First-principles data

Formula & Case & Theory & Remark & ΔE$_{vac}$ (P+ surface minus P− surface) [eV] \\
\hline
freestanding Hf$_{0.5}$Zr$_{0.5}$O$_{2}$ membrane with (101) faces and 10 cation layers, derived from the polar oIII polymorph (Pca2_1) & polar axis c, Hf and Zr in alternate planes, bare & r²SCAN on r²SCAN+rVV10 geometries & not checked against measurements; it may have no barrier to the lower form; only metastable & -2.77 \\